Computed values

Ru2Al3 intermetallic [I4/mmm, no. 139], C bound to the Ru vacancy
functional: RPBE on rescaled r²SCAN geometries
remark: not checked against measurements
log₁₀ c_v for 50% C trapping at 100 °C (c_v in vacancies per host atom): -6.4
log₁₀ c_v for 50% C trapping at 400 °C (c_v in vacancies per host atom): -3.8
log₁₀ c_v for 50% C trapping at 800 °C (c_v in vacancies per host atom): -2.6

bulk InSb (F-43m) in which 1.56% of the indium sites are occupied by zinc (impurity density 2.3×10²⁰ cm⁻³), periodic array of neutral dopants, at the undoped r2SCAN+rVV10 lattice, no spin-orbit coupling
functional: r²SCAN
remark: the same calculation in HSE06 missed its lab check
calculated doping-induced band gap change between the host-like band edges: -0.002 eV

an S vacancy near the interface of amorphous HfO2 on monolayer MoS2, 1.5 Å into the monolayer MoS2 from interface 1, at a site bonded to 3 Mo, Fermi level at the VBM of monolayer MoS2, against orthorhombic S8
functional: r²SCAN+rVV10
remark: one site in one model; a nearby site is lower; a lower state of another sort isn't counted; a broken-symmetry spin state; not checked against measurements
formation energy of the defect with charge q = -1: 4.41 eV

gaseous SiHCl(OCH3)2
functional: ωB97X-D3(BJ)
dipole moment: 1.46 D

hydroxylated monoclinic ZrO2(-111) (bridging OH density 4.5 nm⁻²), band of the Hf-Cl stretch of Cl bonded to Hf (one mode per cell) at the reacting site before the step O-HfCl3* + H2O → O-HfCl2(OH)* + HCl (earlier: HfCl4 binds at O-H and loses Cl as HCl), 1.3 nm² cell
functional: r²SCAN+rVV10
remark: not checked against measurements; less sure, as it couples to atoms that were held
I_IR per cell (E ⊥ surface): 12 km/mol

cubic diamond (C), Mg at a substitutional site neighboring Al at a substitutional site (Mg_C–Al_C), charge 0, spin 1/2, about Cs symmetry, nucleus: C with 4 C at 1.53 to 1.55 Å, 2.43 Å from the atom with the most spin, mean of 4 alike
functional: PBEsol on HSE06 geometries
carbon-13 contact hyperfine coupling: 8.34 MHz
axial component b of the carbon-13 hyperfine tensor (A∥ = a + 2b): 2.73 MHz
net spin within the atom's Voronoi cell: 0.019 electrons

Al-terminated D023-ZrAl3(110) covered by a NH adlayer, 1.47 nm² cell
functional: optB88-vdW//rev-vdW-DF2
remark: not checked against measurements
integral formation energy per adsorbate at 0.7 nm⁻², NH3(g)/H2(g) references: -1.19 eV
integral formation energy per adsorbate at 2.0 nm⁻², NH3(g)/H2(g) references: -1.17 eV
integral formation energy per adsorbate at 4.1 nm⁻², NH3(g)/H2(g) references: -1.14 eV
integral formation energy per adsorbate at 6.1 nm⁻², NH3(g)/H2(g) references: -1.11 eV
integral formation energy per adsorbate at 8.2 nm⁻², NH3(g)/H2(g) references: -1.07 eV
integral formation energy per adsorbate at 10.2 nm⁻², NH3(g)/H2(g) references: -1.04 eV

O interstitial at the Σ3 (111)[1-10] symmetric tilt grain boundary in CsCl-type IrAl, one solute atom per 0.62 nm²
functional: r²SCAN
remark: not checked against measurements; the fracture surfaces are metastable; the host has moments that may be an artifact
Rice-Wang embrittlement energy per solute atom, signed negative for embrittlers and positive for cohesion enhancers, solute at its lowest-energy site on either fracture surface: -1.05 eV
ΔW_sep per unit area with the solute on its preferred fracture surface, at the most stable site: -0.27 J m-2

amorphous multicomponent oxide with In, Ga and Zn cations in a mole ratio of 3:1:2, O atom (neighbours Zn at 1.98 Å (which has 4 O), Zn at 2.08 Å (4 O), In at 2.14 Å (6 O), In at 2.16 Å (6 O)), defect-free, quenched sample 6, 1 eV broadening, energy scale calibrated to ZnO's measured peak
functional: LAK with a full core hole on r²SCAN geometries
remark: not checked against measurements; a learned potential made the glass
maximum cross-section σ_max of the 1st of 3 O K-edge absorption peaks: 0.87 Mb
σ_abs at O K-edge peak 2 of 3: 0.94 Mb
O K-edge XAS peak height (absolute cross section, 3rd of 3 peaks): 0.78 Mb

AuAl2 intermetallic [Fm-3m, no. 225], unsupported nanowire of diameter 0.96 nm with its axis along [100], made, 24 atoms per repeat, as Al16Au8
functional: PBEsol on rescaled r²SCAN geometries
N(E_F): 0.333 states/(eV atom)

gaseous Co(CO)2(NO)(NMe3), name: dicarbonyl(nitrosyl)(trimethylamine)cobalt
functional: G0W0@ωB97X-D3(BJ)//ωB97X-D3(BJ)
remark: not checked against measurements; spin-contaminated
ionization energy of occupied level 1, counted from the highest, degenerate levels grouped: 7.4 eV
ionization energy of occupied level 2, counted from the highest, degenerate levels grouped: 7.5 eV
ionization energy of occupied level 3, counted from the highest, degenerate levels grouped: 8.2 eV
ionization energy of occupied level 4, counted from the highest, degenerate levels grouped: 8.3 eV
ionization energy of occupied level 5, counted from the highest, degenerate levels grouped: 8.3 eV
ionization energy of occupied level 6, counted from the highest, degenerate levels grouped: 8.5 eV

adsorbate-free monoclinic WO3(001) surface, ordered monolayer of the carboxylic acid C8H8O2 (R-COOH → RCOO* + H*, R = benzyl, H* on a surface anion), 1.84 molecules per nm², 1 per cell
functional: BEEF-vdW on rev-vdW-DF2 geometries
remark: this kind of calculation missed its lab check; such changes were mostly too negative; protons moved, so the layer isn't quite the equation's product
coating-induced vacuum level shift without band bending: -1.27 eV

clean GaAs(110) slab, surface As atom (bonded to Ga, and to N of the adsorbate; 0.1 Å above the adsorbate-free surface's top heavy atom) beside reacted NF3 (split into FN (on As and Ga) and 2 × F (on Ga)), coverage 0.74 per nm²
functional: HSE06 ΔSCF on r²SCAN+rVV10 geometries
remark: its lab check passed, but had no case like this; other products may be lower; less sure, as electrons probably drifted into a level that the hole pulls down
XPS chemical shift of As 3d5/2 from the substrate component: 1.00 eV

Mo(110)(2×1)-O at half-monolayer coverage, threefold-hollow sites, one impact of a neutral 50 eV Ar atom, incident at 75° from the normal, on a line that passes 1.77 Å from O 1.1 Å above the top and 0.94 Å from O 1.1 Å above the top, slab at 0 K
functional: r²SCAN molecular dynamics
remark: not checked against measurements; one trajectory, not a mean
kinetic energy E_k of Ar after scattering from the surface: 43.69 eV
E_out/E_in for reflected Ar: 87.4 %
θ_f (scattered Ar, from normal): 77 deg
angle through which the reflected Ar projectile is deflected from its original direction: 28 deg

amorphous In-Zn oxide (In:Zn = 1:5), Zn atom (bonded to 5 O and 1 H; to 4 O without the defect; 2.13 Å from the defect) at an O vacancy with one H 4.0 Å away (charge -1; as H on metal; the missing O was bonded to 4 Zn; the metals nearest to the vacant site are In at 1.9 Å, Zn at 2.0 Å, Zn at 2.0 Å, Zn at 2.0 Å and In at 3.2 Å)
functional: r²SCAN
remark: such values missed their lab check; a learned potential made the glass; it may ionize in a larger cell; metals trap two of the electrons, and in HSE06 such forms are almost never as stable as charge +1
⁶⁷Zn quadrupolar coupling constant C_Q: -17.3 MHz
EFG tensor asymmetry: 0.86

hydroxylated monoclinic HfO2(-111), with 2.3 terminal OH and 2.3 bridging OH per nm², band of the bend of CH bonded to two C and Ru (mixed with the C-C stretch of CH bonded to two C and Ru; the 3rd highest in wavenumber of 4 such; 3 modes per cell) at the reacting site after the step O-H* + Ru(EtCp)(dmpd) → O-Ru(EtCp)* + Hdmpd (dmpd = 2,4-dimethylpentadienyl), 1.3 nm² cell
functional: r²SCAN+rVV10
remark: the product may have lower forms
proportion of the band due to the named motion: 62 %

vacant N site near the boundary between Al2SiO5 and GaN(0001), 6.2 Å into the GaN from interface 2, the N face, (000-1), of GaN against Al2SiO5, at a site bonded to 4 Ga
functional: HSE06
remark: one site in one model; this method missed its lab check
ε(+3/+1) − E_VBM, GaN: 0.42 eV
distance below the GaN CBM of the Fermi level at which charge states +3 and +1 have equal formation energy: 2.79 eV
+3/+1 trap level above the valence band edge of amorphous Al2SiO5: 1.37 eV
trap depth below the conduction band of amorphous Al2SiO5, +3/+1 transition: 4.35 eV
ε(+1/0) − E_VBM, GaN: 2.98 eV
distance below the GaN CBM of the Fermi level at which charge states +1 and 0 have equal formation energy: 0.23 eV

amorphous Ga-Zn oxide (Ga:Zn = 1:2), Zn atom (neighbours O at 1.90, 1.96 and 2.05 Å; H at 1.68 Å; nearest metal Zn at 2.79 Å; 1.68 Å from the defect) at an O vacancy holding two H (charge +2; as one H on metal and a hydroxyl; the missing O was bonded to 4 Zn; nearest metals Zn at 1.8 Å, Zn at 1.9 Å, Zn at 2.1 Å, Zn at 2.4 Å and Zn at 3.4 Å)
functional: LAK ΔSCF on r²SCAN geometries
remark: not checked against measurements; a learned potential made the glass; without the cell's charged background, about 0.2 eV higher per unit of positive charge
Zn 2p core-level shift (CLS) from the mean Zn binding energy in the pristine film: 0.41 eV

isolated Ga adatom on H-covered Ru(0001) (1 ML H, fcc sites)
functional: transition-state theory on RPBE with r²SCAN+rVV10's prefactor
remark: the same calculation in r2SCAN+rVV10 missed its lab check on barriers; only a scale, as the barrier is under 3 kT
adatom hop rate per path along the easy diffusion direction at 25 °C: 1.3e+11 s⁻¹
adatom hop rate per path along the easy diffusion direction at 100 °C: 2.2e+11 s⁻¹
adatom hop rate per path along the easy diffusion direction at 250 °C: 3.8e+11 s⁻¹
adatom hop rate per path along the easy diffusion direction at 400 °C: 5.3e+11 s⁻¹

sinoite (Si2N2O), N vacancy neighboring Al substituting for Si (V_N–Al_Si), charge 0, C1 symmetry, atom: the defect's Al, with 1 O and 2 N as neighbours
functional: HSE06 at r²SCAN's lattice
Einstein frequency along the stiffest axis (all other atoms fixed): 656 cm^-1

InGaZnO4 (amorphous, surface OH: 6.9 nm⁻²), band of the Ga-O stretch of OH bonded to Ga and Hf (one mode per cell) at the reacting site after the step O-H* + HfCl4 → O-HfCl3* + HCl, 1.2 nm² cell
functional: r²SCAN+rVV10
remark: not checked against measurements; one small patch, and a learned potential made the glass; the product may have lower forms
I_IR per cell (E ⊥ surface): 17 km/mol

TiSi2 (titanium silicide) [Cmcm, no. 63], Nb diffusion by exchange with a vacancy, on Ti's site, paired with a vacancy of Ti, axes a < c < b
functional: PBEsol on r²SCAN geometries
remark: the same calculation in r2SCAN missed its lab check; an upper bound
extrinsic diffusion activation energy (fixed vacancy concentration): 5.55 eV

added Ti atom in a-LaAlO3, charge +1, mean over cells
functional: r²SCAN+rVV10 on r²SCAN geometries
remark: not checked against measurements; a learned potential made the glass; charge or spin leaves the guest in some cells; an electronic state is unsure
ΔE‡ for 10 Å migration from the lowest-energy site: 3.00 eV

GaN [P63mc], Cu on Ga's site at the perfect basal screw dislocation, Burgers vector 1/3⟨11-20⟩, line along ⟨11-20⟩, core structure: shuffle set, in the middle of a six-membered ring, one defect per 12.7 Å of line
functional: HSE06 on r²SCAN geometries
remark: the same calculation in r2SCAN missed its lab check in Si
dislocation binding energy for a Fermi level 0.16 eV above the valence band maximum, positive if attractive: 1.04 eV
dislocation binding energy for a Fermi level 2.98 eV above the valence band maximum, positive if attractive: 1.16 eV

hydroxylated α-Al2O3(0001) (15.3 bridging OH/nm²), band of the Al-O stretch of OH bonded to two Al (mixed with the antisymmetric Si-C stretch of CH3 bonded to Si; 2 modes per cell) at the reacting site before the step O-H* + O-SiMe2(NMe2)* → (O)2SiMe2* + HNMe2 (earlier: SiMe2(NMe2)2 binds at O-H and loses NMe2 as HNMe2), 1.4 nm² cell
functional: rev-vdW-DF2
mean internuclear distance r of the bonds taking part in the stretch: 1.823 Å

ordered Hf0.5Zr0.5O2 [Pc, no. 7], Rh substituting for Hf (Rh_Hf), polar orthorhombic phase, Hf and Zr in alternate (001) planes, charge -2, spin 1/2, about C1 symmetry, nucleus: O with 2 Zr at 2.05 to 2.17 Å and 1 Hf at 2.09 Å, 2.64 Å from the atom with the most spin
functional: DD-PBE0 on HSE06 geometries
remark: the sign means little, as η is near 1
¹⁷O C_Q: 1.47 MHz

gas-phase dissociative electron attachment e⁻ + Mn(MeCp)(CO) → Mn(CO) + MeCp⁻
functional: CCSD(T)//ωB97X-D3(BJ)
remark: not checked against measurements; spin-contaminated; a ligand is only loosely held, with no true bond
0 K thermochemical limit for the reaction: 1.27 eV

ordered Ga0.875Al0.125As [F-43m, no. 216], Ta interstitial (Ta_i), an ordered alloy
functional: HSE06
remark: a lower state may be missing; this method missed its lab check on levels
ZPL energy for hole capture by the +1 charge state: 0.85 eV
reorganization energy for hole capture by the q = +1 defect: 0.14 eV
emission peak energy for radiative hole capture in charge state +1: 0.72 eV
full width at half maximum of the emission band at 300 K for hole capture at charge +1: 0.21 eV

zinc blende ZnO with Si on 4.17% of the cation sites and compensating vacancies on 4.17% of the cation sites, stress-free, one quasi-random Zn44Si2O48 cell
functional: r²SCAN+rVV10
remark: not checked against measurements
energy above the wurtzite phase: 19.3 meV per formula unit

freestanding Hf0.5Zr0.5O2 membrane with (001) faces and 6 cation layers, derived from the monoclinic P21/c polymorph, Hf and Zr in alternate planes, 2×1 cell, bare, doped with 2 Sc for Hf and 1 O vacancy per 53 Å² cell, dopants in the outermost cation layer at the face with the lower vacuum level before doping
functional: LDA on r²SCAN+rVV10 geometries
remark: the same calculation in r2SCAN+rVV10 missed its lab check
Sc dopant segregation energy from the center of the film (negative favors segregation): -0.904 eV per Sc

zircon-type ZrSiO4, La substituting for Zr neighboring La substituting for Zr (La_Zr–La_Zr), charge -1, spin 1/2, about Cs symmetry, nucleus: O with 1 Si at 1.61 Å, 1 Zr at 2.09 Å and 1 La at 2.49 Å, 4.53 Å from the atom with the most spin
functional: HSE06
¹⁷O hyperfine coupling (A_xx + A_yy + A_zz)/3: -4.67 MHz
¹⁷O anisotropic hfi parameter (A∥ − a)/2: -9.04 MHz
¹⁷O C_Q: -3.10 MHz
asymmetry parameter of the electric-field-gradient (EFG) tensor: 0.44
net spin within the atom's Voronoi cell: 0.051 electrons
site-projected net spin of s character (PAW sphere): 0.001 electrons

the gas-phase protolysis SiH(CH3)2(N(CH3)2) + H2 → SiH2(CH3)(N(CH3)2) + CH4
functional: CCSD(T)//ωB97X-D3(BJ)
ΔH_rxn at 298 K: -10.7 kJ/mol